Mg2Zn4Se5Te in Cm was studied in PET-OMAD-S (machine-learned potential), where its K_0 equals 53 GPa.
Na2ScSbS4 in P2/m was studied in PET-OMat-S (machine-learned potential), where its K_0 equals 46 GPa.
Within PET-MAD-S 1.6 (machine-learned potential), V4WC4P in R-3m is found to have a K_0 of 255 GPa.
Zr4O2SbS in P-6m2 was studied in PBEsol, where its K_0 equals 158 GPa.
Within PBEsol, BaLa2Co in R-3m is found to have a K_0 of 21 GPa.
Within PBEsol, CuAl3As2S2 in P-4m2 (fixed CuAl3As2Se2 cell) is found to have a K_0 of 54 GPa.
selenium dioxide (SeO2) in P4_2/mnm was studied in optB88-vdW, where its K_0 equals 140 GPa.
Within PBEsol, Ta2Au in C2/m is found to have a K_0 of 204 GPa.
Within MACE-MPA-0 (machine-learned potential), In6GaSb7 in R3 is found to have a K_0 of 42 GPa.
Zr4PtIn2Ga in I4mm was studied in PET-MAD-S 1.6 (machine-learned potential), where its K_0 equals 98 GPa.
Within MACE-MPA-0 (machine-learned potential), UNi2Si2 in P4/nmm (remark: not the ground state) is found to have a K_0 of 140 GPa.
CdHg2S3 in Cc was studied in Stillinger-Weber (force field), where its K_0 equals 66 GPa.